- Hf₅TaRu₆ (#71): r²SCAN Re εr at 633 nm wavelength 9.6, imaginary part of the relative permittivity at 633 nm 23